Computed values

amorphous Ga2O3 (a-Ga2O3), O atom (bonded to 3 Ga; to 4 Ga without the defect; 3.91 Å from the defect) at an O vacancy with one H 2.4 Å away (charge -1; as H on metal; the missing O was bonded to 4 Ga; the metals nearest to the vacant site are Ga at 1.2 Å, Ga at 1.5 Å, Ga at 3.2 Å, Ga at 3.4 Å and Ga at 3.4 Å) / DFT-r2SCAN (remark: not checked against measurements; a learned potential made the glass; metals trap two of the electrons; without the cell's charged background, about 0.2 eV higher per unit of positive charge; with the core hole its sign may differ) / initial-state O 1s binding-energy shift (relative to its element's mean in the defect-free film): 0.06 eV / initial-state O 1s binding-energy shift (relative to the same atom without the defect): -0.25 eV
heterobilayer with ZrS2 on top of polar CuInP2Se6, (√3×√3)R30° on (1×1), polar layer strained to fit, with ZrS2 on its Cu-bearing face and its dipole pointing toward that face / rev-vdW-DF2 (remark: not checked against measurements; rough, as the gap is nearly or fully closed) / electrostatic potential step (vacuum above minus below): 0.121 V
single Cs atom on freestanding monolayer 1H-WSe2 with one W and its six coordinating Se atoms removed, TS for passing through the sheet / r2SCAN+rVV10 / distance from the sheet's mid-plane: 0.00 Å / Bader charge of Cs: 0.59 e / Hirshfeld moment of Cs: 0.02 μB / net spin moment: 1 μB / shortest Cs-W distance: 3.32 Å / shortest Cs-Se distance: 3.73 Å
H2(ads) → 2 H(ads) on Ni/Si-terminated NiSi(111), Cl precoverage 6.9 nm⁻², surface cell area 1.16 nm² / r2SCAN+rVV10//rev-vdW-DF2 (remark: not checked against measurements; the layer rearranges into a higher form than its reference, and a lower one may exist) / reaction energy (each species adsorbed separately): -0.07 eV
reaction Rh(hfac)(CO)2* + O* → Rh(hfac)(CO)* + CO2* on Rh(211) precovered with 5.6 O per nm², 1.78 nm² cell, hfac: hexafluoroacetylacetonate / harmonic transition-state theory on rev-vdW-DF2 (remark: this method missed its lab check on clean surfaces' barriers; the layer rearranges into a higher form than its reference, and a lower one may exist; the barrier may be too high, as the path starts above the reactants' lowest state; the barrier may be too low, as DFT didn't follow the whole path; may be too fast, as any rise to the separated fragments isn't counted) / log10 of the forward rate constant in s⁻¹ (200 °C, per site at unit coverages): -3.3 / log10 of the forward rate constant in s⁻¹ (300 °C, per site at unit coverages): -0.5 / log10 of the forward rate constant in s⁻¹ (400 °C, per site at unit coverages): 1.5
the fourth transition state in the aqueous cleavage of the Ta-O bond of TaO(OH)2-OTaO(OH)2 (a cluster model of Ta2O5) by H2O2 (keeping its O-O bond), 3 further explicit waters, etchant at 1 mol/L, a path on which the metal first binds the new group; at this point: Ta-O breaks and H transfer / B3LYP-D4/C-PCM / Ta-O distance (bond to the leaving group): 3.072 Å / magnitude of the imaginary frequency: 88 cm-1
4H-SiC [P63mc], Be on Si's site next to vanadium (V, which isn't a vacancy) on Si's site, 4H polytype, charge 0, spin 1/2, on the hexagonal site of Si and the quasi-cubic site of Si, about C1 symmetry, nucleus: C with 1 Be at 1.82 Å and 3 Si at 1.85 to 1.87 Å, 3.19 Å from the atom with the most spin / r2SCAN on HSE06 geometries / net spin on the atom (in its Voronoi cell): 0.077 electrons
Ag(111) with no preadsorbed species, band of the symmetric Si-C stretch of CH3 bonded to Si (one mode per cell) at the reacting site after the step SiMe3(NMe2) → SiMe3* + NMe2*, cell area 1.2 nm² / rev-vdW-DF2 (remark: not checked against measurements; the product may have lower forms) / infrared intensity (per cell, field normal to the surface): 8.9 km/mol
beta-Si3N4, Nb on the Si site, charge 0, spin 1/2, about Cs symmetry, nucleus: Si with 4 N at 1.70 to 1.73 Å, 3.2 Å from the atom with the most spin / DFT-HSE06 (remark: the isotropic part lacks core polarization) / isotropic ²⁹Si hyperfine coupling a: -29.1 MHz / axial ²⁹Si hyperfine coupling b (A∥ = a + 2b): -2.05 MHz
zinc-blende InP [F-43m], N on P's site next to P on In's site, in its lowest form at each charge / DD-r2SCAN / relaxation volume (charge 0): -27.2 Å³ / slope of the formation energy with tensile biaxial strain in the (001) plane (charge 0): 110 meV/% / slope of the formation energy with tensile strain under uniaxial stress along [110] (charge 0, minimum over orientations): -11 meV/% / slope of the formation energy with tensile strain under uniaxial stress along [110] (charge 0, maximum over orientations): 119 meV/%
GaP, Pt on the Ga site, charge +1, spin 1, about Cs symmetry, nucleus: P with 4 Ga at 2.36 Å, 5.95 Å from the atom with the most spin, mean of 2 alike / DFT-HSE06 (remark: the ground state is unsure; the isotropic part lacks core polarization) / isotropic ³¹P hyperfine coupling a: 22.6 MHz / axial ³¹P hyperfine coupling b (A∥ = a + 2b): 5.07 MHz
hydroxylated α-Al2O3(0001), with 15.3 bridging OH per nm², band of the bend of CH bonded to two C and Ru (mixed with the C-C stretch of CH bonded to two C and Ru; wag of CH2 bonded to two C; the highest in wavenumber of 7 such; 2 modes per cell) at the reacting site after the step Ru(chd)(CO)3 → Ru(chd)(CO)2* + CO (chd = 1,3-cyclohexadiene), 1.4 nm² cell / r2SCAN+rVV10 (remark: not checked against measurements; the product may have lower forms) / infrared intensity (per cell, field normal to the surface): 2.3 km/mol
H-passivated Si(100) (2×1), one H per dimer atom, after 3.4 per nm² of H-to-F exchange, one impact of a neutral 25 eV Ar atom, perpendicular incidence, path 1.44 Å from F lying 1.5 Å above the top and 1.75 Å from Si lying at the top itself, slab temperature 0 K / r2SCAN molecular dynamics (remark: not checked against measurements; one trajectory, not a mean) / kinetic energy of the reflected Ar: 4.40 eV / share of its energy that the reflected Ar keeps: 17.6 % / exit angle of the reflected Ar (from the normal): 14 degrees / scattering angle of the reflected Ar (from its incident direction): 166 degrees
gas-phase protolysis TaH3Cp2 + PH3 → TaH2(PH2)Cp2 + H2 / ωB97X-D3(BJ) / Ta-H distance (reacting bond in the first reactant): 1.77 Å / Ta-H Mayer bond order (reacting bond in the first reactant): 0.92 / Hirshfeld charge on the Ta in the first reactant: 0.25 e / H-P distance (reacting bond in the second reactant): 1.42 Å / H-P Mayer bond order (reacting bond in the second reactant): 0.98
reaction SiH2Cl2* → SiHCl2* + H* on Si-terminated Mo3Si(110) precovered with 3.7 N(CH3)2 per nm², surface cell area 1.35 nm² / RPBE//rev-vdW-DF2 (remark: not checked against measurements; the layer rearranges into a higher form than its reference, and a lower one may exist; the search may have missed a lower arrangement of the layer) / reaction energy (each species adsorbed separately): 0.58 eV
Pt2Al3 [P-3m1, trigonal], N at a vacancy of Pt near Pt on Al's site, replacing one 1a Al atom / PBEsol + defect scattering theory (remark: not checked against measurements) / residual resistivity in the dilute limit (averaged over directions): 57.4 μΩ cm per at.%